First-principles data

1. InCa in I4/mmm: DFT (r2SCAN) a-axis length 7.340 Å, unit cell dimension c 8.387 Å
2. layered hexagonal AlN doped with 16.7 cat% Sc, held flat, clamped to the wurtzite phase's (0001) plane at +3% biaxial strain, one quasi-random Al40Sc8N48 cell: DFT (LDA) (remark: not checked against measurements) a-axis lattice parameter 3.258 Å, c-axis length 4.260 Å
3. wurtzite GaN alloyed with Zn at 4.17% of the metal sites and O at 4.17% of the non-metal sites, stress-free, one quasi-random Ga46Zn2N46O2 cell: DFT-PBEsol (remark: not checked against measurements) a-axis lattice parameter 3.185 Å, c-axis length 5.189 Å
4. layered hexagonal Al0.75Sc0.25N doped with 8.33 cat% Y, held flat, clamped to the wurtzite phase's (0001) plane at +2% biaxial strain, one quasi-random Al32Sc12Y4N48 cell: r2SCAN+rVV10 (remark: not checked against measurements) a-axis lattice parameter 3.349 Å, c-axis length 4.470 Å
5. wurtzite AlN with Zn on 8.33% of the cation sites and Hf on 8.33% of the cation sites, (0001) film at +3% biaxial strain, one quasi-random Al40Zn4Hf4N48 cell: DFT-PBEsol (remark: not checked against measurements) a-axis lattice parameter 3.264 Å, c-axis length 4.882 Å
6. Ruddlesden-Popper Sr3Ti2O7, (001) film clamped to the lattice of SrMoO3, space group Fmm2, the ideal Ruddlesden-Popper cell's axes a ≤ b: r2SCAN+rVV10 (remark: not checked against measurements; functionals give different space groups) cell length a 3.961 Å, lattice constant b 3.961 Å, cell length c 20.056 Å, Vf.u. 157.34 Å^3, mean angle subtended at a shared anion by adjacent octahedral cations 176.0 deg
7. Ruddlesden-Popper Ba3Ti2O7, stress-free, space group Fmm2, the ideal Ruddlesden-Popper cell's axes a ≤ b: r2SCAN+rVV10 cell length a 4.010 Å, lattice constant b 4.010 Å, cell length c 21.197 Å, Vf.u. 170.43 Å^3
8. zinc blende AlN co-doped with 25% Ca and 25% Si on the cation sites, stress-free, one quasi-random Al24Ca12Si12N48 cell: DFT (r2SCAN) (remark: not checked against measurements) a-axis lattice parameter 4.529 Å